Computed values

Ni2K5O4F in #129 by r2SCAN+U => mass density 2.81 g/cm^3, energy relative to competing phases 3 meV atom⁻¹